Computed values

InSb3O6 (space group Pbca) by r²SCAN+rVV10 -> net magnetic moment 0.00 μB/atom
HfGeBr3Cl3 (space group R3, rhombohedral) by DFT-r2SCAN -> formation energy -1.41 eV/atom
Rb2Co2PtTe6 (space group P-31m, trigonal) by DFT-r2SCAN -> density 6.09 g/cm³, energy above competing phases 54 meV/atom, cohesive energy 3.24 eV/atom
Cs5SiBiAs2 (space group P2_1/m, monoclinic) by G0W0 with spin-orbit coupling -> calculated band gap 1.18 eV
ZnAl2SiAs4 (space group I-42m), temperature: 300 by DFT-HSE06 -> lattice thermal conductivity along c at 300 K by the Boltzmann equation in HSE06 30.13 W/(m K)
Al2Ge3As4 (space group P-3m1, trigonal) by DFT-HSE06 -> net magnetic moment 0.00 μB/atom
ordered In0.25Ga0.75N(0 1 0) surface (space group Pmn2_1, orthorhombic), another cut by DFT-r2SCAN -> surface energy 1.76 J/m2
BiSn3Te2(10-11) surface (space group P-3m1, trigonal) by r²SCAN+rVV10 -> surface energy 0.33 J/m2
KInO2 (space group R-3m, rhombohedral) by DFT-r2SCAN -> bulk modulus 101 GPa
BaMg2P2 (space group P-3m1, trigonal) by DFT-HSE06 -> net magnetic moment 0.00 μB/atom
Ba2Y2O5 (space group C2/m, monoclinic) by DFT-r2SCAN -> lattice thermal conductivity in its best direction at 300 K by the Boltzmann equation in r2SCAN 5.34 W/(m K)
Li2In4Se4S (space group P-3m1, trigonal) by r²SCAN+rVV10 -> formation energy -0.86 eV/atom